First-principles data

transition state for conversion of MoF$_6$ and HBr into MoBrF$_5$ and HF by homogeneous vapor-phase protonolysis, on the singlet surface by ωB97X-D3(BJ) -> r(Mo–F) for the bond being broken 2.04 Å, Mo–F Mayer BO (bond being broken) 0.58, r(H–Br) for the bond being broken 1.58 Å, H–Br Mayer BO (bond being broken) 0.62, forming Mo–Br bond length 2.82 Å, Mayer bond order of the developing molybdenum–bromine bond 0.69
bare (111)-oriented palladium surface, ordered monolayer of the carboxylic acid C11H5F17O2 (R-COOH → RCOO* + ½ H2, R = 1H,1H,2H,2H-perfluorodecyl), 2.54 molecules/nm², 1 per cell by r²SCAN+rVV10 on rev-vdW-DF2 geometries (remark: not checked against measurements; r2SCAN+rVV10's magnetism here may be an artefact; without spin, though the layer may be magnetic) -> reaction energy per molecule relative to the uncoated surface and gas-phase molecules (negative = favorable) -1.22 eV